{"compound": "La2OTe2", "space_group": "#72", "method": "r²SCAN+D3(BJ)-ATM", "volume [Å³ per atom]": 28.1}
{"compound": "NiRh4", "space_group": "#87", "method": "SG4", "lowest optical phonon at the zone centre (negative if imaginary) [cm⁻¹]": 165.0}
{"compound": "AlGaB2N4", "space_group": "#160", "system": "-0.5% equibiaxial strain in (0001)", "method": "PET-OMAD-S (machine-learned potential)", "volume [Å³ per atom]": 8.3}
{"compound": "copper aluminum ditelluride", "space_group": "#122", "system": "pressurized to 1 GPa", "method": "HSE", "calculated smallest direct gap [eV]": 2.251, "lab value": "CuAlTe2 (chalcopyrite, I-42d) at ambient pressure: band gap = 2.06 eV (300 K)"}